DFT results

## monoclinic O2Zr, substitutional Os on the Zr site (OsZr), charge -1, spin 1/2, about C1 symmetry, nucleus: Zr with 7 O at 2.04 to 2.29 Å, 3.34 Å from the atom with the most spin
HSE results
remark: hardly checked against measurements for such a metal; the isotropic part is numerically unsure by about 3 MHz; the isotropic part lacks core polarization
isotropic ⁹¹Zr HFCC: -9.78 MHz